Al$_2$Ga$_3$P$_5$ [R3m, No. 160], (11$\bar{2}$0) surface plane, 5.8 Å thin film by DFT-PBEsol => ionization potential (IP) 5.52 eV
bcc K, (110) surface plane, 7.5 Å thin film by DFT-PBEsol (remark: doubtful: it includes the strain energy of another functional's geometry) => surface formation energy 0.12 J/m2 [experiment: K (bcc, Im-3m): mean surface energy = 0.149 J/m²]
PtTe [R$\bar{3}$m, No. 166], bismuth atom occupying a platinum lattice site, 1/14 substitution by DFT-PBEsol (remark: doubtful) => energy of substitution 1.24 eV
In2GaAlN4 [Cm, No. 8], (010) face, 8.4 Å thick film by PBE+D4 (remark: doubtful: it includes the strain energy of another functional's geometry) => surface formation energy 1.78 J/m2
tetragonal Fe$_2$B, (101) surface plane, 8.0 Å thin film by BLYP => D(E) averaged from about 0.2 eV below to about 0.2 eV above E$_F$ 0.816 states/eV per atom, spin polarization ratio near the Fermi energy -31.67 %, max. atomic spin moment m$_s$ 2.406 Bohr magnetons
TaTiO$_4$ [I4$_1$md, No. 109] by DFT (r2SCAN) => volume 11.3 Å³ per atom
In4Ga3As7 [Cm], neutral In vacancy (site 2 of 4), 42-atom cell by DFT-PBEsol => mean outward displacement of first-shell atoms from the defect site -0.440 Å, greatest distance moved by any host atom 0.489 Å
Si$_3$GeC$_4$ [P$\bar{4}$3m, No. 215] by DFT-PBE => speed of sound (shear waves, polycrystal) 6.701 km s⁻¹, elastic Debye temperature θ$_D$ 989.5 K
TiSiO4 [Pmn21], (100) surface, 8.4 Å film by DFT (LDA) => electron affinity χ 4.37 eV
R8 Si, neutral hydrogen interstitial, 32-atom supercell, elemental reference states by DFT-PBEsol => E$_f$ 0.66 eV
WNbS$_2$Se$_2$ [Cm, No. 8], 2D slab, 4-layer-thick film by r2SCAN+D3(BJ) => D(E) averaged from about 0.2 eV below to about 0.2 eV above E$_F$ 0.461 states/eV per atom
MgSiO$_3$ [C2/m, No. 12], (100) surface plane, 20.7 Å thin film by DFT (LDA) => electron affinity χ 3.83 eV
Ba$_4$Se$_3$S [Pm$\bar{3}$m, No. 221] by PBEsol+D3 => speed of sound (shear waves, polycrystal) 2.178 km s⁻¹, elastic Debye temperature θ$_D$ 222.9 K
Co [Fm$\bar{3}$m, No. 225], (001) surface plane, 6.9 Å thin film by DFT-PBEsol => net spin moment 1.70 μB/atom
AlMoTi$_2$ [Fm$\bar{3}$m, No. 225], (110) surface plane, 6.7 Å thin film by DFT-PBE (remark: doubtful: it includes the strain energy of another functional's geometry) => surface formation energy 2.06 J/m2
Ba$_3$P$_4$ [Cc, No. 9], neutral hydrogen interstitial, supercell of 28 atoms, under phosphorus-rich conditions by DFT-PBEsol (remark: doubtful: it includes the strain energy of another functional's geometry) => E$_f$ 0.46 eV
defect chalcopyrite Ga$_2$CdTe$_4$ [I$\bar{4}$, No. 82] by PBEsol0 => calculated VBM–CBM gap 2.31 eV
HgCdS$_2$ [Pca2$_1$, No. 29], (100) surface plane, 3.6 Å thin film by HSE06@PBE => calculated VBM–CBM gap 2.27 eV
SrMgSe2 [P4/mmm] by DFT (r2SCAN) => ΔH$_f$ -1.74 eV/atom
YP [Fm$\bar{3}$m, No. 225], (001) surface plane, 22.4 Å thin film by PBE+SOC => calculated VBM–CBM gap 0.00 eV [experiment: bulk YP (Fm-3m): band gap = 1.0 eV]
NiFeF$_4$ [Cmmm, No. 65], (010) surface plane, 6.7 Å thin film by DFT-PBEsol => surface formation energy 0.38 J/m2
MgZnO2 [R-3m], (11-20) surface, 6.0 Å film by HSE06@PBE => calculated VBM–CBM gap 2.79 eV [experiment: Mg0.5Zn0.5O (alloy): band gap = 4.5 eV (film, metastable solid solution)]
AuRbI$_3$ [C2/m, No. 12], (010) surface plane, 11.8 Å thin film by SCAN => calculated minimum direct band gap 1.130 eV
Ta$_2$LiNaO$_6$ [R3, No. 146], hafnium atom occupying a tantalum lattice site (site 2 of 2), 1/8 substitution by DFT-PBE => max. atomic spin moment m$_s$ 0.116 Bohr magnetons